Formula & Symmetry & System & Method & Remark & Result \\
\hline
Bi$_3$O$_4$Br & P4/mmm, no. 123 & germanium at the bismuth position (8-fold site), substituted fraction x = 1/12 & DFT-PBEsol & - & net spin moment of the cell 0.925 μB; largest spin moment on one atom 0.328 μB \\
Cs2Sr2PAs & P4mm & Si substituting for As, 25% Si & PBEsol+SOC & - & net spin moment of the cell 0.995 μB; largest orbital moment on one atom, in size 0.000 μB \\
Al$_6$InP$_4$As$_3$ & R3m, no. 160 & sulfur at the phosphorus position (site 3 of 4), substituted fraction x = 1/12 & DFT-PBEsol & doubtful: it relaxed to a cell whose proportions differ from the given one's by over 8% & net spin moment of the cell 0.369 μB; largest spin moment on one atom 0.013 μB \\
Sr4IrO6 & R-3c & V substituting for Ir, 1 in 4 & r2SCAN+rVV10 & - & net spin moment of the cell 2 μB; largest spin moment on one atom 0.457 μB \\
VMo$_2$Se$_2$Te$_4$ & P3m1, no. 156 & antimony at the selenium position (site 1 of 2), substituted fraction x = 1/8 & DFT-r2SCAN & - & net spin moment of the cell 5 μB; largest spin moment on one atom 1.594 μB \\
ZnSnSSe & - & gallium at the zinc position in a sheet, substituted fraction x = 1/9 & AM05 & - & net spin moment of the cell 1 μB; largest spin moment on one atom 0.171 μB \\
SiGe & P-6m2 & neutral Ge vacancy (site 1 of 3), 36-atom cell & optB88-vdW & doubtful & net spin moment of the cell 0.378 μB; largest spin moment on one atom 0.029 μB \\
antiperovskite SnSr$_3$O & Pm-3m, no. 221 & sulfur at the tin position, substituted fraction x = 1/8 & DFT-r2SCAN & - & net spin moment of the cell 0.000 μB; largest spin moment on one atom 0.000 μB \\